Computed values

compound	system	theory	remark	result
reaction Mo(HN(CH3)2)N* → MoN* + HN(CH3)2* on Mo/N-terminated β-Mo2N(001)	-	optB88-vdW//rev-vdW-DF2	this method puts whole depositions too far uphill; the program warned about an electronic state	ΔE of reaction with adsorbates at infinite separation 0.26 eV
clean Cu(111)	reaction Hf(NMe2)4 → C8H23HfN4* + H* (by C-H scission; Hf(NMe2)4 = tetrakis(dimethylamido)hafnium) at a full inhibitor layer of butyl(dimethylamino)dimethylsilane (bound by SiMe2(nBu)(NMe2) → SiC8H20N* + ½ H2; 1.3 per nm²), less one molecule per cell,, 1.48 nm² of surface per supercell	rev-vdW-DF2//r2SCAN+rVV10	not checked against measurements; no path to this product was searched	reaction energy from the separated reactants to the adsorbed products -0.56 eV
SiOCH model surface of methylated a-SiO2 (2.8 Si-CH3/nm², 1.4 OH/nm²)	reaction [C4H9O3P]H* + RuO4 → [C4H9O3P]ORuO2(OH)* at a full inhibitor layer of butylphosphonic acid (bound by BuPO3H2 + OH* → PC4H10O3* + H2O; 0.7 per nm²), 1.45 nm² of surface per supercell	ωB97M-V//r2SCAN+rVV10	not checked against measurements; one patch of a glass that a learned potential made; the slab may have a lower form	reaction energy from the separated reactants to the adsorbed products -2.71 eV
Ti(C2H5)I3* → TiI3* + C2H5* on Al-terminated Al3Ti(110)	-	rev-vdW-DF2	this method puts whole depositions too far uphill	ΔE of reaction with adsorbates at infinite separation 0.06 eV
W(CH3)2* dissociation to W(CH2)(CH3)* + H* at the (110) surface of tungsten	-	RPBE//rev-vdW-DF2	this method puts whole depositions too far uphill	ΔE of reaction with adsorbates at infinite separation -0.02 eV
reaction Ru(C2H5)Cp(CO)* → Ru(C2H5)(Cp)* + CO* on Ru(10-15)	-	rev-vdW-DF2	this method puts whole depositions too far uphill	ΔE of reaction with adsorbates at infinite separation -0.24 eV
elementary step cyclo[C(CH2CH3)(O)CHCHCHCH]* → (EtCp)* + O* over Ir(211)	-	r2SCAN+rVV10//rev-vdW-DF2	not checked against measurements	ΔE of reaction with adsorbates at infinite separation -0.99 eV
TiN(111) slab with F adatoms filling all the positions that would continue the N sublattice	reaction F* + aniline → NHPh* + HF, 0.93 nm² of surface per supercell	RPBE//r2SCAN+rVV10	not checked against measurements	reaction energy from the separated reactants to the adsorbed products 1.82 eV; reaction energy to the fully separated products, referenced to the separated reactants 1.82 eV; by-product desorption energy 0.00 eV
HCOOH* dissociation to CHOH* + O* at the (110) surface of molybdenum	-	r2SCAN+rVV10//rev-vdW-DF2	not checked against measurements	ΔE of reaction with adsorbates at infinite separation -1.21 eV
reaction CHCCHCHC* → CCHCHC* + CH* on Mo/Si-terminated tetragonal MoSi2(110)	-	RPBE//rev-vdW-DF2	not checked against measurements	ΔE of reaction with adsorbates at infinite separation -0.49 eV
reaction Rh(EtCp)(cod)* + O* → Rh(cyclo[CCH2CH2CHCHCH2CH2CH])(EtCp)* + OH* on Rh(211)	cod: 1,5-cyclooctadiene	rev-vdW-DF2	this method puts whole depositions too far uphill	ΔE of reaction with adsorbates at infinite separation -0.50 eV
a-SiCN:H (21 at.% H, Si46N32C26H28)	reaction Si-N + NH3 → Si-NH2 + H-N of one molecule with one Si-N bond, at one 1.79 Å bond picked for a low transition state and for a low product, with the attacked Si bonded to 1 H and 3 N, and the leaving N to 3 Si at angles of 89° and 120° to the bond	rev-vdW-DF2 on r2SCAN+rVV10 geometries	the same calculation in r2SCAN+rVV10 missed its lab check on reaction energies; the glass is a bond-switching model; this glass's gap and easiest reactions may be those of defects; the molecule falls apart with next to no barrier	reaction energy ΔE referenced to the isolated molecule and the bare glass, negative if favorable -1.02 eV
elementary step Al(CH3CH(CH2)CH3)3* + RhCl3* → Al(CH3CH(CH2)CH3)3Cl* + RhCl2* on RhAl(110) with mixed Al/Rh termination	-	r2SCAN+rVV10//rev-vdW-DF2	this method puts whole depositions too far uphill	ΔE of reaction with adsorbates at infinite separation -0.45 eV
the reaction ScCp3* + H* → ScCp2* + CpH* on Al/Sc-terminated Al3Sc(111)	-	optB88-vdW//rev-vdW-DF2	this method puts whole depositions too far uphill	ΔE of reaction with adsorbates at infinite separation 0.10 eV
amorphous HfO2 with 6.7 OH/nm²	reaction O-H* + HfCp(NMe2)3 → O-Hf(C5H5)(NMe2)2* + HNMe2 (HfCp(NMe2)3 = (cyclopentadienyl)tris(dimethylamido)hafnium) at a full inhibitor layer of benzenethiol (bound by PhSH + OH* → C6H5S* + H2O; 4.2 per nm²), 1.19 nm² of surface per supercell	r2SCAN+rVV10	not checked against measurements; a surface atom is drawn up, over an unknown barrier; one patch of a glass that a learned potential made; the separated products may be too high	reaction energy to the fully separated products, referenced to the separated reactants 0.58 eV
CH3C(O)CC(CH3)O_ads → CH3CCC(CH3)O_ads + O_ads step on the Ru/Si-terminated surface of CsCl-type RuSi(110)	-	rev-vdW-DF2	not checked against measurements	ΔE of reaction with adsorbates at infinite separation -0.03 eV
clean Co(0001)	reaction SiMe3(NMe2) → SiMe3* + NMe2* (SiMe3(NMe2) = (dimethylamino)trimethylsilane), 0.84 nm² of surface per supercell	optB88-vdW//r2SCAN+rVV10	not checked against measurements	reaction energy from the separated reactants to the adsorbed products -1.02 eV
Cl elimination from cyclo[C(CH2CH3)(SiCl3)CHCHCHCH]* to give cyclo[C(CH2CH3)(SiCl2)CHCHCHCH]* + Cl* on the Si-terminated (011) face of IrSi (b < a < c)	-	optB88-vdW//rev-vdW-DF2	not checked against measurements	ΔE of reaction with adsorbates at infinite separation -1.61 eV
reaction Al(N(CH3)2)Cl2* → Al(N(CH3)2)Cl* + Cl* on Al-terminated θ-CuAl2(001)	-	rev-vdW-DF2	this method puts whole depositions too far uphill	ΔE of reaction with adsorbates at infinite separation 0.02 eV
F atom transfer from adsorbed SiHF2 to the Si-terminated NbSi2(10-12) surface, leaving SiHF*	-	optB88-vdW//rev-vdW-DF2	not checked against measurements; the surface itself rearranges	ΔE of reaction with adsorbates at infinite separation -0.10 eV
otherwise clean Si(001)-2×1, with its top two layers of Ge	reaction Cl* + H* → HCl(g) (recombinative desorption) at the two atoms of one dimer (Ge-Cl and Ge-H), slab model with a 2.36 nm² lateral cell	r2SCAN+rVV10	not checked against measurements	reaction energy ΔEr to the isolated products 1.92 eV; reaction energy ΔE before by-product desorption, products adsorbed 1.59 eV; product desorption energy 0.32 eV
Ta–Cl bond cleavage in adsorbed TaCl, leaving Ta* and Cl*, on TaSi2(10-12) with Si termination	-	optB88-vdW//rev-vdW-DF2	this method puts whole depositions too far uphill	ΔE of reaction with adsorbates at infinite separation 1.29 eV
CaMgSi2O6 in non-crystalline form	reaction Mg-O + H2O → Mg-OH + H-O of one molecule with one Mg-O bond, at one 1.97 Å bond picked as typical, with the attacked Mg bonded to 6 O, and the leaving O to 1 Si, 1 Mg and 1 Ca at angles of 101° and 129° to the bond	r2SCAN+rVV10	this method missed its lab check on reaction energies; a learned potential made the glass; other bonds change too; the search is unsure in glasses with a metal; the attacked bond doesn't fully break	reaction energy ΔE referenced to the isolated molecule and the bare glass, negative if favorable 0.16 eV
reaction AlCpI* → AlI* + (Cp)* on Al/Ni-terminated NiAl(110)	-	rev-vdW-DF2	this method puts whole depositions too far uphill	ΔE of reaction with adsorbates at infinite separation 0.18 eV